YScN2 [Pmmn], +0.75% biaxial strain in the (001) plane | PBEsol on HSE06 bands + spin-orbit coupling | electron mobility at 300 K (mean over directions) 471.4 cm²/(V s) | electron mobility at 300 K (in the strained plane, on average) 468.1 cm²/(V s) | electron mobility at 300 K (normal to the strained plane) 478.0 cm²/(V s) | hole mobility at 300 K (mean over directions) 205.0 cm²/(V s) | hole mobility at 300 K (in the strained plane, on average) 169.8 cm²/(V s) | hole mobility at 300 K (normal to the strained plane) 275.2 cm²/(V s)
Sc$_{3}$InN$_{4}$ [Pm-3m], external pressure of 7.5 GPa | PBEsol on HSE06 bands + spin-orbit coupling | electron mobility at 300 K (mean over directions) 415.0 cm²/(V s) | hole mobility at 300 K (mean over directions) 256.4 cm²/(V s)